First-principles data

DFT (PBEsol) run on Mn4Al3GaGe4 (manganese aluminum gallium germanide) (I4mm) finished: energy of mixing from MnGaGe and MnAlGe in the P4/nmm structure = -0.108 meV/atom, Poisson's ratio (Hill average) = 0.290, longitudinal speed of sound in a polycrystal = 5.975 km/s, transverse speed of sound in a polycrystal = 3.249 km/s, elastic Debye temperature = 443.7 K